* tetragonal ordered Ta0.5Nb0.5C (101) surface (space group #141), 11.9-Å-thick slab: optB88-vdW electronic density of states near the Fermi level (within about 0.2 eV) 0.322 states/eV per atom